Computed values

Task: estimate the B2GP-PLYP-D3(BJ)//ωB97X-D3(BJ) result for the gas-phase ion-pair formation e⁻ + TeMe(NHMe) → Te(NHMe)⁺ + CH3⁻ + e⁻ (remark: not checked against measurements; a ground state's spin is unsure).
Answer: 0 K thermochemical threshold energy 9.81 eV

Q: What does PBE0-D3(BJ)//ωB97X-D3(BJ) give for the gas-phase dissociative ionization e⁻ + Si(iBu)Cl3 → Si(iBu)Cl2⁺ + Cl + 2 e⁻ (remark: not checked against measurements)?
A: The 0 K thermochemical threshold energy is 11.61 eV.

Q: What does CCSD(T)//ωB97X-D3(BJ) give for I⁻ formation from gaseous TaI3 by electron-induced ion-pair dissociation, leaving TaI2⁺ (remark: not checked against measurements; a ground state's spin is unsure)?
A: The 0 K thermochemical threshold energy is 7.70 eV.

Task: estimate the ωB97M-V//ωB97X-D3(BJ) result for H⁺ fragment ion production via e⁻ + CHClBrI → CClBrI + H⁺ + 2e⁻ in the gas phase.
Answer: 0 K thermochemical threshold energy 17.38 eV

Task: estimate the r2SCAN-D4//ωB97X-D3(BJ) result for the Ir(O)H + O⁻ channel of DEA to gaseous IrO2H (remark: not checked against measurements).
Answer: 0 K thermochemical threshold energy 4.64 eV

Task: estimate the r2SCAN-D4//ωB97X-D3(BJ) result for the gas-phase dissociative electron attachment e⁻ + SnCl2(NCMe) → SnCl(NCMe)⁻ (as loosely held pieces) + Cl (NCMe: acetonitrile) (remark: not checked against measurements).
Answer: 0 K thermochemical threshold energy 2.66 eV

Q: What does B2GP-PLYP-D3(BJ)//ωB97X-D3(BJ) give for the gas-phase dissociative electron attachment e⁻ + SnMe3(NC4H8) → SnMe2(NC4H8) + CH3⁻ (ligand: pyrrolidino) (remark: not checked against measurements)?
A: The 0 K thermochemical threshold energy is 2.81 eV.

Q: What does ωB97M-V//ωB97X-D3(BJ) give for the gas-phase dissociative electron attachment e⁻ + InMe2(CF3) → InMe2 + CF3⁻ (remark: not checked against measurements)?
A: The 0 K thermochemical threshold energy is 1.06 eV.

Task: estimate the PBE0-D3(BJ)//ωB97X-D3(BJ) result for the gas-phase dissociative ionization e⁻ + GaH(OH2) → GaH + H2O⁺ + 2 e⁻ (remark: not checked against measurements).
Answer: 0 K thermochemical threshold energy 12.68 eV

Q: What does B2GP-PLYP-D3(BJ)//ωB97X-D3(BJ) give for H⁺ fragment ion production via e⁻ + SiH(SiH3)2 → Si(SiH3)2 + H⁺ + 2e⁻ in the gas phase (remark: not checked against measurements)?
A: The 0 K thermochemical threshold energy is 16.65 eV.

Q: What does ωB97M-V//ωB97X-D3(BJ) give for the gas-phase dissociative ionization e⁻ + nPrCOOH → CH2C(O)OH + C2H5⁺ + 2 e⁻ (parent molecule: butyric acid)?
A: The 0 K thermochemical threshold energy is 11.61 eV.

Q: What does CCSD(T)//ωB97X-D3(BJ) give for the gas-phase dissociative electron attachment e⁻ + TeCl(NMe2) → Te(NMe2) + Cl⁻ (remark: not checked against measurements)?
A: The 0 K thermochemical threshold energy is -0.78 eV.

Task: estimate the ωB97M-V//ωB97X-D3(BJ) result for the gas-phase dissociative ionization e⁻ + IF7 → IF6 + F⁺ + 2 e⁻ (remark: not checked against measurements).
Answer: 0 K thermochemical threshold energy 18.92 eV

Task: estimate the ωB97M-V//ωB97X-D3(BJ) result for the gas-phase dissociative electron attachment e⁻ + Hf(CH2tBu)Cl3 → Hf(CH2tBu)Cl2⁻ + Cl (remark: not checked against measurements).
Answer: 0 K thermochemical threshold energy 4.35 eV

Q: What does B2GP-PLYP-D3(BJ)//ωB97X-D3(BJ) give for the CF2 + O⁻ channel of DEA to gaseous COF2 (remark: not checked against measurements)?
A: The 0 K thermochemical threshold energy is 5.40 eV.

Q: What does ωB97M-V//ωB97X-D3(BJ) give for the gas-phase electron-impact dissociative ionization Si(O)H(OH) + e⁻ → OH⁺ + Si(O)H + 2e⁻ (remark: not checked against measurements)?
A: The 0 K thermochemical threshold energy is 18.39 eV.

Q: What does PBE0-D3(BJ)//ωB97X-D3(BJ) give for the gas-phase ion-pair formation e⁻ + Cu(NH2)2 → Cu(NH2)⁺ + NH2⁻ + e⁻ (remark: not checked against measurements; the double hybrid and the other functionals disagree)?
A: The 0 K thermochemical threshold energy is 10.11 eV.

Q: What does PBE0-D3(BJ)//ωB97X-D3(BJ) give for the gas-phase dissociative electron attachment e⁻ + MnI2 → MnI⁻ + I (remark: not checked against measurements)?
A: The 0 K thermochemical threshold energy is 1.88 eV.

Task: estimate the r2SCAN-D4//ωB97X-D3(BJ) result for O⁻ formation from gaseous InOF by electron-induced ion-pair dissociation, leaving InF⁺ (remark: not checked against measurements).
Answer: 0 K thermochemical threshold energy 10.58 eV

Task: estimate the PBE0-D3(BJ)//ωB97X-D3(BJ) result for the gas-phase dissociative electron attachment e⁻ + Bi(SH)2 → Bi(SH)⁻ + SH (remark: not checked against measurements).
Answer: 0 K thermochemical threshold energy 0.64 eV

Q: What does CCSD(T)//ωB97X-D3(BJ) give for the gas-phase dissociative ionization e⁻ + AlH(NHtBu) → Al(NHtBu) + H⁺ + 2 e⁻ (remark: not checked against measurements)?
A: The 0 K thermochemical threshold energy is 15.36 eV.

Q: What does r2SCAN-D4//ωB97X-D3(BJ) give for the gas-phase reaction e + Cu(CO) → Cu⁺ + CO + 2e (remark: not checked against measurements)?
A: The 0 K thermochemical threshold energy is 9.22 eV.

Q: What does CCSD(T)//ωB97X-D3(BJ) give for the gas-phase dissociative electron attachment e⁻ + HfCl2(OMe) → HfCl(OMe)⁻ + Cl (remark: not checked against measurements)?
A: The 0 K thermochemical threshold energy is 4.30 eV.

Q: What does r2SCAN-D4//ωB97X-D3(BJ) give for the formation of the CH2⁺/SH⁻ ion pair in electron collisions with free CH2SH molecules (parent molecule: sulfanylmethyl radical) (remark: not checked against measurements)?
A: The 0 K thermochemical threshold energy is 12.14 eV.